First-principles data

Formula; Space group; Theory; Energy of mixing from GaAs and GaSb in the P42/mnm structure [meV/atom]
Ga2SbAs; No. 65; CHGNet 0.3.0 (machine-learned potential); -7.126